First-principles data

anti-Ruddlesden–Popper Ca4Bi2O (+3% biaxial strain in the (100) plane) was studied in DFT (r2SCAN), where its hole conductivity effective mass (directional harmonic mean) equals 0.215 m_e, its strain energy E_s equals 14.24 meV atom⁻¹ and its mean in-plane stress σ_∥ (positive = tensile) equals 2.834 GPa.